Simulation summary

## ZrSbSe (space group C2/m), Pb replacing Sb, 1 in 10
HSE results
substitution energy E_sub: 1.0 eV

## Sn5CdS6 (space group C2/m)
r²SCAN results
hole effective mass mh* harmonically averaged over directions: 0.265 m_0

## La2Se3 (space group P2_1/m), (010) face, 10.6 Å film
HSE results
ionisation energy: 6.1 eV

## Ni2Co2Fe (space group R3m), (11-20) face, 6.1 Å film
MACE-MPA-0 (machine-learned potential) results
surface energy per unit area: 2.5 J/m2

## AgCuK4Cs6Sb4 (space group P2/m)
HSE results
E_f: -0.5 eV atom⁻¹

## AlIn3P2Sb2 (space group Amm2), neutral P-on-Sb antisite defect (next to 4 In), 32-atom cell
r²SCAN results
calculated widest DOS gap near the Fermi level EF: 0.409 eV
calculated occupied-unoccupied gap: 0.409 eV

## Ba2STe (space group Pmmn)
GGA-PBEsol results
bulk modulus B0: 38 GPa

## TiSrSb2 (space group R-3m), (11-20) face, 8.2 Å film
r²SCAN results
average distance from each atom to its closest neighbor: 2.850 Å
film thickness (nucleus to nucleus): 6.700 Å
minimum interatomic distance: 2.658 Å

## InZnSr4 (space group P4/mmm), (110) face, 11.2 Å film
SOGGA results
vacuum work function: 2.7 eV

## Pd4Al7Co (space group Immm), close pair
HSEsol results
D(E) averaged from about 0.4 eV below to about 0.4 eV above EF: 0.334 states/eV per atom
spin polarisation in the vicinity of the Fermi level: -1.46 %
total spin magnetic moment of the cell: 4.103 μ_B
highest spin moment of any atom: 2.105 μ_B

## Ag4ScCaSrGe3 (space group I2_12_12_1)
HSE results
calculated energy gap: 0.0 eV

## 4Hb-TaSe2 (space group P63/mmc), In substituting for Ta (site 1 of 2), 1 in 16
PET-OMAD-S (machine-learned potential) results
remark: doubtful: it includes the strain energy of another functional's geometry
substitution energy E_sub: 2.7 eV

## TlCs2As (space group Amm2), (010) face, 8.4 Å film
r²SCAN results
EA: 2.2 eV

## Bi2Sr3 (space group R-3c), Se replacing Bi, 1 in 12
r²SCAN results
unit-cell parameter a: 8.419 Å
c-axis lattice parameter: 22.32 Å
avg. dopant–NN distance (6 neighbors): 3.200 Å
ΔV_atom/V_atom: -1.548 %

## Zr3O2Se3Te (space group Cm)
r2SCAN+D3(BJ) results
mean bond length at the O site for 3-fold coordination: 2.136 Å

## AlAuS2 (space group R-3m)
PET-OMat-S+D3(BJ) (machine-learned potential) results
bulk modulus B0: 88 GPa